Simulation summary

MACE-MPA-0 (machine-learned potential) predicts that MoNb2CN2 (I4/mmm) (remark: without LO-TO splitting) has a highest phonon wavenumber at q = 0 (without LO–TO splitting) of 675 cm⁻¹.

r2SCAN meta-GGA gives AgRuGa (Pmmm) a min. optical phonon freq. at Γ (imag. as negative) of 51.34 cm⁻¹.